Computed values

BLYP gives CuPd$_5$AuSn [Amm2] (remark: doubtful: it includes the strain energy of another functional's geometry) a mixing enthalpy with respect to P$\bar{6}$m2 Cu$_6$AuSn and P$\bar{6}$m2 Pd$_6$AuSn of -52.35 meV/atom.